At the WC level, orthorhombic TiSnGe2O8 [Immm] (remark: doubtful: it includes the strain energy of another functional's geometry) shows an enthalpy of mixing ΔH_mix from the Cmmm end members SnGeO4 and TiGeO4 of 19.31 meV/atom.